| crystal | case | theory | remark | maximum restoring force on the departing fragment [eV/Å] | Δz at F_max for the departing fragment [Å] |
|---|---|---|---|---|---|
| H-modified Al(111) (1.2 H nm⁻² added to the bare surface) | recoil ejection of AlH from the surface, kick along the outward normal to the group AlH as a whole, which has 9 Al-Al and 2 H-Al bonds to the surface and whose Al lies 0.86 Å below the highest atom, 0.83 nm² cell at 0 K, one trajectory after a recoil of 4.734 eV, the departing fragment being the kicked atoms with any ligands that hung on them, less any that have broken away | r2SCAN molecular dynamics | - | 1.60 | 3.58 |
| α-Al2O3(0001) slab with O exchanged for 2 F at a density of 7.3 per nm², starting from the clean surface | recoil ejection of AlF from the surface, single-trajectory MD, 8.51 eV recoil of the whole AlF group along the outward surface normal, 1 Al-O and 2 Al-F bonds to the surface, Al 0.88 Å below the highest atom, 1.37 nm² cell, 0 K, departing fragment including ligands taken along by the kicked atoms and excluding any that broke off | r2SCAN molecular dynamics | - | 4.92 | 1.10 |
| aminated monoclinic HfO2(001), with 3.8 bridging NH2 and 3.8 bridging OH per nm², then modified (NH2 replaced by Cl: 0.9 per nm²) | recoil ejection of HfCl from the surface, kick along the outward normal to the group HfCl as a whole, which has 5 Hf-O bonds to the surface and whose Hf lies 2.54 Å below the highest atom, 1.06 nm² cell at 0 K, one trajectory after a recoil of 17.14 eV, the departing fragment being the kicked atoms with any ligands that hung on them, less any that have broken away | r2SCAN molecular dynamics | may be off, as the trajectory didn't conserve energy well | 4.84 | 0.79 |
| H-modified Mo(110) (7.2 H nm⁻² added to the bare surface) | recoil ejection of MoH from the surface, MoH incl. shared ligands, outward surface-normal recoil of 8.089 eV (one trajectory), 10 Mo-Mo, 1 Mo-H, 2 H-Mo surface bonds, Mo 1.11 Å below the top atom, 0.84 nm² cell, 0 K, fragment: kicked atoms plus attached ligands, detached ones removed | r2SCAN molecular dynamics | - | 3.09 | 0.46 |
| H-modified Cu(111) (6.1 H nm⁻² added to the bare surface) | recoil ejection of Cu from the surface, kick along the outward normal to the Cu atom, which has 9 Cu-Cu and 2 Cu-H bonds to the surface and lies 0.94 Å below the highest atom, 0.66 nm² cell at 0 K, one trajectory after a recoil of 5.279 eV, the departing fragment being the kicked atoms with any ligands that hung on them, less any that have broken away | r2SCAN molecular dynamics | - | 2.24 | 2.55 |